Simulation summary

rev-vdW-DF2 run on elementary step cyclo[C(CH2)CCCCHCH]* + O* -> cyclo[C(CH)CCCCHCH]* + OH* on the Ru(10-15) surface finished: C–H distance in the transition state, breaking bond = 1.47 Å, d(H–O) at the transition state for the incipient bond = 1.19 Å, imaginary frequency of the transition state (magnitude, rigid slab) = 1451 cm^-1, Bader charge on the adsorbate in the transition state (net) = -1.70 e, ZPE(TS) − ZPE(reactant state) = -0.13 eV